Computed values

## trigonal Hg$_6$SSe$_2$Te$_3$ (space group #156)
PET-OMAD-S (machine-learned potential) results
Voigt–Reuss–Hill shear modulus: 12.34 GPa
VRH-averaged elastic modulus E: 33.92 GPa
elastic tensor component C$_{11}$: 61.58 GPa
elastic tensor component C$_{12}$: 39.69 GPa
elastic tensor component C$_{13}$: 31.53 GPa
elastic tensor component C$_{33}$: 75.35 GPa